* HfNbSeSTe2 (space group P3m1), 1 + 1 superlattice: rVV10 volume 26.0 Å³/atom
* tetragonal TaNbAl6 (space group P4/nmm), superlattice period 2 + 2: DFT (PBEsol) elastic Debye temperature 572.3 K
* hexagonal Hf6GeBi2 (space group P-6): PET-MAD-S 1.6 (machine-learned potential) shear modulus (Hill average) 42.37 GPa, Young's modulus (Hill average) 112.5 GPa, elastic constant C11 152.2 GPa, elastic constant C12 91.32 GPa, elastic constant C13 86.37 GPa, elastic constant C33 148.6 GPa
* SiGe3C (space group Imm2): r2SCAN meta-GGA density of states within about 0.4 eV of the Fermi level 0.040 states/eV per atom
* CsAg2IBrCl (space group Amm2), 1 + 1 superlattice: SevenNet-l3i5 (machine-learned potential) bulk modulus 8 GPa
* orthorhombic Ag2CuNi (space group Cmm2), superlattice period 2 + 2: r2SCAN meta-GGA calculated band gap 0.00 eV
* ZnCdTi2O6 (space group R3), 2 + 2 superlattice: HSE06 hybrid DFT calculated band gap 4.45 eV
* monoclinic Sr2AgMg (space group P21/m): r2SCAN meta-GGA lattice constant a 6.721 Å, lattice constant b 4.715 Å, lattice constant c 9.517 Å, density 3.588 g/cm³, mean distance to the nearest neighbour 3.149 Å, β of the conventional cell 109.3 °
* tetragonal SrAu2Sn2 (space group P4/nmm): rev-vdW-DF2 density of states within about 0.4 eV of the Fermi level 0.425 states/eV per atom
* Sc4SbAsS2 (space group R-3m), 1 + 1 superlattice: HSE12s calculated band gap 0.00 eV
* rhombohedral Ca4Cu3Ag3Ga2 (space group R-3m), superlattice period 1 + 1: HSE06 hybrid DFT density of states within about 0.4 eV of the Fermi level 0.407 states/eV per atom
* Ti2Co4CuRh (space group P4/mmm), 1 + 1 superlattice: DFT-LDA (remark: doubtful) volume 11.3 Å³/atom